HSE06 gives FeVMoO<sub>7</sub> (space group P-1, #2) a calculated minimum vertical gap between the valence and conduction bands of 3.73 eV. HSE06 gives Sr<sub>3</sub>CdRhO<sub>6</sub> (space group R-3c, #167) a calculated minimum vertical gap between the valence and conduction bands of 1.58 eV.